Simulation summary

* LiZrIrPt [F-43m]: r²SCAN cell volume per atom 15.7 Å³/atom
* Rb$_{3}$Al$_{4}$SbBr$_{12}$ [#197]: r²SCAN+rVV10 cell volume per atom 33.3 Å³/atom